Q: What does PBEsol give for SnWO5 (space group Pm) (+1.5% biaxial strain in the (001) plane, other dimensions held) (remark: doubtful)?
A: The mean electron effective mass is 0.45 electron masses.

Q: What does PBEsol give for zinc metastannate (space group C2/m) (-2% uniaxial strain along [010])?
A: The mean electron effective mass is 0.17 electron masses.